Within PBEsol ΔSCF on r²SCAN geometries, an Al atom (bonded to 3 O at 1.75 to 1.79 Å and 1 N at 1.76 Å; 2.4 Å into the amorphous Al2O3 from the electrode's outer plane) in a stack of a-Al<sub>2</sub>O<sub>3</sub> between two TaN(001) contacts (remark: atoms' shifts narrowly missed their lab check; one small model of the interface; the stack has a lower, rebuilt form; the shift's zero is unsure by a few tenths of an eV; the frozen core made Al's shifts 12% off in test molecules) is found to have a core-level Al 2p binding-energy shift (relative to the mean line 3 to 5.5 Å from the metal in the amorphous Al2O3) of -1.04 eV, an initial-state part of the Al 2p shift (relative to the mean line 3 to 5.5 Å from the metal in the amorphous Al2O3) of -0.63 eV and a final-state (screening) part of the Al 2p shift (relative to the mean line 3 to 5.5 Å from the metal in the amorphous Al2O3) of -0.41 eV.

Within PBEsol ΔSCF on r²SCAN geometries, Al on Zr's site next to W on Hf's site in HfZrO4 in Pc (polar orthorhombic phase, Hf and Zr in alternate (001) planes, charge +1, atom: Al with 6 O at 1.90 to 2.10 Å, part of the defect) (remark: such values missed their lab check, which had only other elements) is found to have a core-level Al 2p binding-energy shift (relative to Al on Hf's site at charge -1) of 0.10 eV.

An Al atom (bonded to 3 N at 1.87 to 1.91 Å; 1.9 Å from the defect's centre; 1.0 Å into the Al0.25Ga0.75N from the interface at the N face (000-1) of GaN) at an N vacancy (charge 0; spin moment 1 μB; 1.6 Å into the Al0.25Ga0.75N from the interface at the N face (000-1) of GaN) in a stack of Al<sub>0.25</sub>Ga<sub>0.75</sub>N/GaN(0001) with the Al<sub>0.25</sub>Ga<sub>0.75</sub>N coherently strained to the substrate was studied in r²SCAN ΔSCF on HSE06 geometries (remark: atoms' shifts narrowly missed their lab check; one small model of the interface; the alloy is an ordered stand-in; the mean of any spin-split line; includes a move of the unpaired electrons, which photoemission may not show; the frozen core made Al's shifts 12% off in test molecules), where its core-level Al 2p binding-energy shift (relative to the same atom without the defect) equals -0.03 eV.

Within PBEsol ΔSCF on r²SCAN geometries, an Al atom (bonded to 4 O at 1.78 to 1.90 Å and 1 Mo at 3.14 Å; 2.2 Å from the defect's centre; 2.4 Å into the amorphous Al2O3 from the electrode's outer plane) at an O vacancy (1.2 Å outside the electrode's outer plane) in a stack of amorphous Al2O3 between Mo(110) electrodes with 6.2 more O per nm² (remark: atoms' shifts narrowly missed their lab check; one small model of the interface; the stack has a lower, rebuilt form; the frozen core made Al's shifts 12% off in test molecules) is found to have a core-level Al 2p binding-energy shift (relative to the same atom without the defect) of -0.29 eV, an initial-state part of the Al 2p shift (relative to the same atom without the defect) of -0.03 eV and a final-state (screening) part of the Al 2p shift (relative to the same atom without the defect) of -0.26 eV.

Within r²SCAN ΔSCF, a nearest-neighbor C<sub>i</sub>–Al<sub>Si</sub> pair in 4H-SiC (4H polytype, charge +1, on the Si site with 4 C at 1.89 to 1.90 Å and the C site with 4 Si at 1.89 Å, atom: Al with 5 C at 1.93 to 2.46 Å, part of the defect) (remark: such values missed their lab check, which had only other elements) is found to have a core-level Al 2p binding-energy shift (relative to Al on Si's site at charge -1) of 1.44 eV, an initial-state part of the Al 2p shift (relative to Al on Si's site at charge -1) of 1.44 eV and a final-state (screening) part of the Al 2p shift (relative to Al on Si's site at charge -1) of 0.00 eV.

An Al atom (bonded to 3 O at 1.73 to 1.78 Å and 1 N at 1.84 Å; bonded to the added N; 3.0 Å into the amorphous Al2O3 from the electrode's outer plane) at N on O's site (1.2 Å outside the electrode's outer plane) in a stack of W(110)/a-Al<sub>2</sub>O<sub>3</sub>/W(110) stack with 6.2 extra O atoms per nm² was studied in r²SCAN ΔSCF (remark: atoms' shifts narrowly missed their lab check; one small model of the interface; the stack has a lower, rebuilt form; the shift's zero is unsure by a few tenths of an eV; the frozen core made Al's shifts 12% off in test molecules), where its core-level Al 2p binding-energy shift (relative to the mean line 3 to 5.5 Å from the metal in the amorphous Al2O3 without the defect) equals -1.17 eV.

Within PBEsol ΔSCF on HSE06 geometries, an Al atom (bonded to 4 O at 1.67 to 1.89 Å; 2.7 Å from the defect's centre; 4.1 Å into the amorphous Al2O3 from the interface) at an O vacancy with added N (charge +5; 1.8 Å into the amorphous Al2O3 from the interface) in a stack of amorphous Al2O3 on amorphous InGaZnO4 (remark: atoms' shifts narrowly missed their lab check; one small model of the interface; includes a wider rearrangement of the stack; an unsure alignment; atoms move off their sites; the frozen core made Al's shifts 12% off in test molecules) is found to have a core-level Al 2p binding-energy shift (relative to the same atom without the defect) of 1.54 eV, an initial-state part of the Al 2p shift (relative to the same atom without the defect) of 1.56 eV and a final-state (screening) part of the Al 2p shift (relative to the same atom without the defect) of -0.02 eV.

Within r²SCAN ΔSCF, a nearest-neighbor Si<sub>B</sub>–Al<sub>B</sub> pair in h-BN (at the measured lattice, charge -1, atom: Al with 4 N at 1.74 to 2.09 Å, part of the defect) (remark: such values missed their lab check, which had only other elements) is found to have a core-level Al 2p binding-energy shift (relative to Al on B's site at charge 0) of -0.57 eV, an initial-state part of the Al 2p shift (relative to Al on B's site at charge 0) of -0.53 eV and a final-state (screening) part of the Al 2p shift (relative to Al on B's site at charge 0) of -0.04 eV.

Al on La's site next to a vacancy of O in hexagonal La2O3 in P-3m1 (charge +2, on the O site with 6 La at 2.73 Å and the O site with 4 La at 2.37 to 2.45 Å, atom: Al with 4 O at 1.80 to 1.82 Å, part of the defect) was studied in r²SCAN ΔSCF (remark: such values missed their lab check, which had only other elements), where its core-level Al 2p binding-energy shift (relative to Al on La's site at charge 0) equals 0.09 eV, its initial-state part of the Al 2p shift (relative to Al on La's site at charge 0) equals 0.08 eV and its final-state (screening) part of the Al 2p shift (relative to Al on La's site at charge 0) equals 0.01 eV.

An Al atom (bonded to 4 O at 1.78 to 1.86 Å; 1.7 Å from the defect's centre; 3.0 Å into the amorphous Al2O3 from the interface) at an O vacancy (charge +2; 1.9 Å into the amorphous Al2O3 from the interface) in a stack of a-Al<sub>2</sub>O<sub>3</sub>/β-Ga<sub>2</sub>O<sub>3</sub>(-201) was studied in HSE06 ΔSCF (remark: atoms' shifts narrowly missed their lab check; one small model of the interface; the glass has partly ordered; the frozen core made Al's shifts 12% off in test molecules), where its core-level Al 2p binding-energy shift (relative to the mean line inside the amorphous Al2O3 without the defect) equals 1.16 eV.

A nearest-neighbor Zn<sub>Al</sub>–C<sub>N</sub> pair in wurtzite AlN in P6<sub>3</sub>mc, hexagonal (charge 0, atom: Al with 3 N at 1.87 to 1.92 Å and 1 C at 1.94 Å, 1.9 Å from the defect) was studied in r²SCAN ΔSCF (remark: such values missed their lab check, which had only other elements; the ground state's spin is unsure), where its core-level Al 2p binding-energy shift (relative to the perfect crystal) equals -0.43 eV, its initial-state part of the Al 2p shift (relative to the perfect crystal) equals -0.27 eV and its final-state (screening) part of the Al 2p shift (relative to the perfect crystal) equals -0.16 eV.

An Al atom (bonded to 5 O at 1.78 to 1.98 Å; 6.4 Å from the defect's centre; 2.1 Å into the amorphous Al2O3 from the interface) at interstitial H (charge -1; 2.3 Å into the amorphous HfO2 from the interface) in a stack of non-crystalline HfO<sub>2</sub> layer over a non-crystalline Al<sub>2</sub>O<sub>3</sub> underlayer was studied in HSE06 ΔSCF (remark: atoms' shifts narrowly missed their lab check; one small model of the interface; the frozen core made Al's shifts 12% off in test molecules), where its core-level Al 2p binding-energy shift (relative to the mean line inside the amorphous Al2O3 without the defect) equals 0.02 eV.